First-principles data

a-Si₃N₄ slab terminated by NH₂ (4.3 nm⁻²) and NH (4.3 nm⁻²), reaction [C4H11N]* + MoO2Cl2 → [C4H11N]·MoO2Cl2 at a full inhibitor layer of butylamine (bound by BuNH2 → C4H11N*; 1.7 per nm²), surface cell area 1.16 nm²; r2SCAN+rVV10 (remark: an unconfirmed saddle; one patch of a glass that a learned potential made; the slab has a lower form); Bader charge of the reacting Si atom at the transition state: 3.18 e; Bader charge of the reacting N atom at the transition state: -1.24 e; Bader charge of the reacting Mo atom at the transition state: 2.50 e
a-SiO₂ slab with 4.1 surface OH per nm², reaction AsH3 → AsH2* + H* (with the H going to the surface's O, opening one of the surface's Si-O bonds), surface cell area 1.45 nm²; r2SCAN+rVV10 (remark: one patch of a glass that a learned potential made; the slab has a lower form); Bader charge of the reacting Si atom at the transition state: 3.24 e; Bader charge of the reacting O atom at the transition state: -1.58 e; Bader charge of the reacting As atom at the transition state: 0.05 e; Bader charge of the reacting H atom at the transition state: 0.52 e